At the transition-state theory on optB88-vdW//r2SCAN+rVV10 level, RuO4 adsorbed on Cl-terminated monoclinic HfO2(-111) (2.3 terminal and 6.9 bridging Cl nm⁻²) (1.31 nm² cell, gas at 10 Pa) (remark: not checked against measurements; includes the strain of a crowded layer) shows a log10(equilibrium coverage) of the molecularly adsorbed species at 250 °C, as a fraction of sites and with reactions neglected of -8.1. According to transition-state theory on r2SCAN+rVV10, the reaction Hf(NMe2)4 → C8H23HfN4* + H* (by C-H scission; Hf(NMe2)4 = tetrakis(dimethylamido)hafnium) at a full inhibitor layer of pentanenitrile (bound by BuCN → C5H8N* + ½ H2; 2.5 per nm²) on clean Ru(0001) surface (1.57 nm² cell, gas at 10 Pa) (remark: not checked against measurements; with estimated vibrations) has an activation energy for reaction out of the adsorbed state from the Arrhenius equation at 250 °C of 0.38 eV, a base-10 logarithm of the Arrhenius A factor for reaction from the adsorbed precursor state in s⁻¹ at 250 °C of 8.6, a log10 of the surface reaction rate constant relative to the adsorbed state, k in s⁻¹, T = 250 °C of 5.0, a base-10 logarithm of the reverse rate coefficient in s⁻¹ at 250 °C of 8.6 and a log10 of the reactive sticking coefficient at 250 °C of -6.8.